InGeS [P4/nmm, No. 129] by AM05+U → density of states within about 0.2 eV of the Fermi level 0.361 states/eV per atom
CrAs2 [C2/m], +3% uniaxial strain along [001] by GGA-PBEsol → density of states within about 0.2 eV of the Fermi level 0.387 states/eV per atom, energy relative to the unstrained cell 9.139 meV/atom, uniaxial stress, positive in tension 6.760 GPa
SnCu [Cmcm] by GGA-PBEsol → density of states within about 0.2 eV of the Fermi level 0.336 states/eV per atom, mean Fermi velocity 11.10 10⁵ m/s, Drude plasma energy (mean over directions) 8.347 eV, resistivity times mean free path, ρλ (mean over directions) 8.802 10⁻¹⁶ Ω m²
HfRu2B2 [I4/mmm, No. 139], at 8 GPa by GGA-PBEsol → density of states within about 0.2 eV of the Fermi level 0.597 states/eV per atom
Hf2ZrPt [P4/mmm] by r²SCAN → density of states within about 0.2 eV of the Fermi level 0.814 states/eV per atom, mean Fermi velocity 3.593 10⁵ m/s, Drude plasma energy (mean over directions) 4.188 eV, Drude plasma energy (in the basal plane) 4.441 eV, Drude plasma energy (along c) 3.628 eV, resistivity times mean free path, ρλ (mean over directions) 12.20 10⁻¹⁶ Ω m²
LaAg3Si2 [Cmmm, No. 65] by LAK → density of states within about 0.2 eV of the Fermi level 0.357 states/eV per atom
Cr2InB2 [Cmmm, No. 65], +1.5% uniaxial strain along [010] by v2-sregTM → density of states within about 0.2 eV of the Fermi level 0.729 states/eV per atom
Ti2W5 [R-3m] by HISS → density of states within about 0.2 eV of the Fermi level 0.636 states/eV per atom
Ga2Al2N3P [P3m1, No. 156] by GGA-PBEsol → density of states within about 0.2 eV of the Fermi level 0.090 states/eV per atom, shear modulus (Hill average) 76.54 GPa, Young's modulus (Hill average) 195.9 GPa, elastic constant C11 255.8 GPa, elastic constant C12 92.90 GPa, elastic constant C13 88.24 GPa
Ru2CuNi [Pmm2, No. 25] by HSE12s+SOC → density of states within about 0.2 eV of the Fermi level 0.701 states/eV per atom, mean Fermi velocity 4.199 10⁵ m/s
hexagonal FeTe [P6_3/mmc, No. 194] by PBEsol+SOC → density of states within about 0.2 eV of the Fermi level 0.849 states/eV per atom, largest spin moment on one atom 1.489 μB, largest orbital moment on one atom, in size 0.052 μB [lab value: FeTe (P4/nmm): ordered moment 2 μB (for Fe)]
TaTi3C2N2 [P4/mmm, No. 123], on the lattice of HfTi3C2N2 by r²SCAN → density of states within about 0.2 eV of the Fermi level 0.363 states/eV per atom